Calculated properties

formula & space group & system & theory & remark & result \\
\hline
rhombohedral intermetallic Nd$_2$Y & R$\bar{3}$m, #166 & - & r²SCAN & 4f moments left out & largest atomic magnetic moment 0.23 μB; magnetization 0.00 T; magnitude of the spin polarisation of the Fermi-level density of states 0.00 %; E(lowest non-FM order) − E(FM) -29 meV per magnetic atom \\
Zr3V3N & Fd-3m & - & r²SCAN & - & largest atomic magnetic moment 1.74 μB; magnetization 0.01 T; magnitude of the spin polarisation of the Fermi-level density of states 35 % \\
Ag2SiS3 & P21/c & (001) surface & r²SCAN & - & surface energy 0.2 J/m2 \\
monoclinic zirconium nickel germanide Zr$_2$NiGe$_2$ & C2/m, #12 & - & anisotropic Eliashberg theory in r²SCAN & - & r2SCAN superconducting critical temperature from the anisotropic Eliashberg equations with any spin–orbit coupling (SOC) correction applied 1.3 K \\
orthorhombic neodymium scandium selenide NdScSe$_3$ & Pnma, #62 & - & r²SCAN+rVV10 & - & formation energy per atom -1.9 eV per atom \\
hexagonal HfB$_2$ & - & - & r²SCAN, for the best-conducting or the mean polarisation & above a zero of ε1 at 0.84 eV that is too damped to count & lowest plasmon excitation energy (polarization-averaged or polarized along the best-conducting direction) 21.99 eV \\
(001) tetragonal rubidium lithium telluride RbLiTe surface & P4/nmm, #129 & - & r²SCAN+rVV10 & - & ionization energy 3.0 eV \\
monoclinic MgFeGe$_2$O$_6$ & C2/c, #15 & - & r²SCAN+U & - & largest atomic magnetic moment 3.41 μB; E(lowest non-FM order) − E(FM) -1 meV per magnetic atom \\
LiBa2Cu & P63/mmc & - & PBEsol & - & ρ$_{el}$-ph (T = 300 K, lowest-resistivity direction) 59.09 μΩ·cm; electrical resistivity anisotropy ratio (max/min) 1.43; phonon-limited electrical resistivity at 77 K from the Ziman formula 14.47 μΩ·cm; phonon-limited TCR at 300 K 0.345 % per K; electron momentum relaxation time at 300 K (Drude model) 18.9 fs; ħω_p (PBEsol) 1.99 eV \\
orthorhombic lanthanum zinc oxide La$_2$ZnO$_4$ & Pnma, #62 & - & HSE06 & - & formation energy per atom -2.9 eV per atom \\
α-Cu$_3$V$_2$O$_8$ & - & - & r²SCAN+U & - & largest atomic magnetic moment 0.72 μB; magnetization 0.00 T; E(lowest non-FM order) − E(FM) -5 meV per magnetic atom \\
Ca2NdTaO6 & Pc & (010) surface & r²SCAN & - & surface energy 1.2 J/m2 \\